Simulation summary

NH3 adsorbed on β-Si3N4(0001) with 6.0 F and 6.0 NH per nm², coverage 0.67 per nm², intact / RPBE-D3//r2SCAN+rVV10 (remark: not checked against measurements) / Ead (negative values indicate attraction to the surface): -0.41 eV
Si(100)-(2×1), with one Cl on each dimer atom, O atom (in Cl2MoO2; bonded to Mo, and to Si of the surface) of reacted MoO2Cl2 (turned into Cl3MoO2 (with Cl from the slab, on Si)), coverage 0.85 per nm² / r2SCAN on r2SCAN+rVV10 geometries (remark: other products may be lower) / ground-state Bader charge of O: -1.29 e
aqueous conversion of [Y(SO4)(H2O)7]⁺ (square antiprismatic, singlet, ligand bound by 1 sulfuryl O) to [Y(SO4)(H2O)8]⁺ (tricapped trigonal prismatic, singlet, ligand bound by 1 sulfuryl O), balanced by liquid water; ligand, in any protonation state: sulfate / ωB97M-V/SMD//B3LYP-D4 with no outer waters (remark: not checked against measurements) / standard Gibbs energy difference (products − reactants) at 25 °C: 11.2 kJ mol⁻¹
monoclinic IGZO (P2/m), Li_Zn, ordered-cation model, ground-state structure for each q / DD-r2SCAN (remark: not checked against measurements) / P_min (q = -1, EF at VBM), lowest principal value of the elastic dipole tensor Pij (P > 0 for expansion): -6.7 eV / middle of the three eigenvalues of the elastic dipole P, charge state q = -1, Fermi level pinned at the VBM, P > 0 for expansion: -2.1 eV / highest elastic dipole principal value for the defect with charge -1, Fermi level at the top of the valence band (expansion positive): -0.8 eV
Ti3B4 (Immm) / r2SCAN+SOC (remark: not checked against measurements) / resistivity–mean free path product for transport along a, constant-λ approximation: 8.60 ×10⁻¹⁶ Ω m² / ρλ along the b axis at constant λ: 19.6 ×10⁻¹⁶ Ω m² / c-axis ρ₀λ figure of merit in the constant-mean-free-path approximation: 21.4 ×10⁻¹⁶ Ω m² / (ρ₀λ)_avg, average over transport directions, constant mean free path: 14.0 ×10⁻¹⁶ Ω m²
adsorbate-free Ge(001)-(2×1), reaction 2 Sb (top layer) → Sb2(g) + a dimer vacancy (desorption of a group V dimer) at the two atoms of one dimer (bare Sb and bare Sb), in-plane supercell area 2.56 nm² / RPBE//r2SCAN+rVV10 (remark: not checked against measurements) / net reaction energy to the desorbed, separated products: 3.35 eV
transition state of carbon in-diffusion at the Co–Si-terminated CoSi2(110) surface, C areal density 1.2 nm⁻², path endpoints: lowest-energy subsurface sites ≤ 2.15 Å and 2.15–4.3 Å deep / rev-vdW-DF2 / largest host-lattice atomic displacement u_max: 1.22 Å / host-lattice distortion energy E_dist: 2.87 eV
gas-phase reaction Al(CH3CH(CH2)CH3)2(CH3O) → Al(CH3CH(CH2)CH3)(CH3O)(CH3) + CH3CHCH2 / transition-state theory on PBE0-D3(BJ) with Lindemann falloff (remark: the same calculation in ωB97M-V missed its lab check on main-group rates) / log10(k_uni/s⁻¹) at 300 °C, 100 Pa N2 buffer gas: -1.3
w-ZnO:Be with Be at 50% of cation sites, relaxed lattice parameters and positions (zero stress), one Zn24Be24O48 SQS, no configurational averaging / r2SCAN+rVV10 / Bader charge of Zn (average): 1.29 e / Bader charge of Be (average): 1.76 e / Bader charge of O (average): -1.52 e
a-Ta2O5 with an OH site density of 4.7 sites/nm², reaction O-H* + HfI4 → O-HfI3* + HI, A = 1.27 nm², P = 10 Pa / transition-state theory on optB88-vdW//r2SCAN+rVV10 (remark: r2SCAN+rVV10 missed its lab check on sticking probabilities; includes a surface proton's move; one patch of a glass that a learned potential made; the slab has a lower form) / log10 of the site-normalized net reaction rate in s⁻¹ at 150 °C, with competing channels neglected: 2.2 / log10 of the site-normalized net reaction rate in s⁻¹ at 250 °C, with competing channels neglected: 3.7 / log10 of the site-normalized net reaction rate in s⁻¹ at 350 °C, with competing channels neglected: 3.9 / log10 of the site-normalized net reaction rate in s⁻¹ at 450 °C, with competing channels neglected: 3.9
CH3C(CH2)CH2 adsorbed on the Mo(321) surface / optB88-vdW//rev-vdW-DF2 (remark: the same calculation in rev-vdW-DF2 missed its lab check) / formation energy relative to CH4(g) and H2(g): 1.49 eV
Nb(110) with 0.8 F/nm² on the terrace, etch step *NbO + *F → NbOF(g) (the Nb is an adatom, and takes F from the terrace), 1.23 nm² slab cell / rev-vdW-DF2//r2SCAN+rVV10 (remark: not checked against measurements; the open-shell product is less sure) / ΔE_des of the gaseous product: 4.89 eV / energy to desorb the gaseous product from its lowest-energy adsorbed form found: 5.32 eV